First-principles data

cubic Laves phase PuRu2, Pt_Ru, 1 in 16
functional: vdW-DF2
remark: doubtful
D(E) averaged from about 0.4 eV below to about 0.4 eV above EF: 2.169 states/eV per atom
electron spin polarization in an energy window around EF: 62.24 %
net μ_spin per cell: 32.14 μB
largest local magnetic moment (spin contribution): 4.881 μB

NiAgS4 (space group P2/c), S_Ni[0], 24-atom cell
functional: HSE
D(E) averaged from about 0.4 eV below to about 0.4 eV above EF: 0.385 states/eV per atom

Ti2TaMoS8 (space group Imm2)
functional: optPBE-vdW
remark: doubtful: the average over energy may be far from the value at the Fermi level itself, and can even change the other way
D(E) averaged from about 0.4 eV below to about 0.4 eV above EF: 0.444 states/eV per atom

Pt2CuZn (space group P4/mmm), Cd substituting for Zn, 1 in 8
functional: OFR2
remark: doubtful: the average over energy may be far from the value at the Fermi level itself, and can even change the other way
D(E) averaged from about 0.4 eV below to about 0.4 eV above EF: 0.560 states/eV per atom

CrAu8 (space group I4/mmm), Pt_Au (next to 10 Au and 2 Cr), 1 in 24
functional: r²SCAN
D(E) averaged from about 0.4 eV below to about 0.4 eV above EF: 0.337 states/eV per atom
electron spin polarization in an energy window around EF: 12.95 %
largest local magnetic moment (spin contribution): 3.991 μB

Ni2AgIn (space group P-3m1), Sn_In (6-fold site), 1 in 9
functional: N12
D(E) averaged from about 0.4 eV below to about 0.4 eV above EF: 0.771 states/eV per atom

La3AlO (space group Pm-3m)
functional: PBEsol+SOC
D(E) averaged from about 0.4 eV below to about 0.4 eV above EF: 0.714 states/eV per atom

Pt3In8Ga (space group Pm-3m), V_Pt[0], 24-atom cell
functional: GGA-PBEsol
D(E) averaged from about 0.4 eV below to about 0.4 eV above EF: 0.355 states/eV per atom